crystal	symmetry	case	functional	ΔE_sub [eV]
Au3Sb2	Ibam	As on the Sb site (AsSb), 1 of 12 replaced	DFT (PBEsol)	0.38
Ca3Mg2Ga	C2/m	Cd substituting for Ga, 1 in 6	r2SCAN meta-GGA	0.21